First-principles data

An In atom (bonded to 6 O; 2.78 Å from the defect) at interstitial H (charge +1; as a hydroxyl; nearest metals Zn at 2.5 Å, Zn at 2.5 Å, In at 2.8 Å, In at 2.8 Å and Ga at 2.9 Å) in amorphous InGaZnO4 of low density (5.24 g/cm³) was studied in r2SCAN meta-GGA (remark: not checked against measurements; a learned potential made the glass; includes a lasting rearrangement of the glass; without the cell's charged background, about 0.2 eV higher per unit of positive charge; with the core hole its sign may differ), where its initial-state In 1s binding-energy shift (relative to its element's mean in the defect-free film) equals -0.20 eV and its initial-state In 1s binding-energy shift (relative to the same atom without the defect) equals 0.20 eV.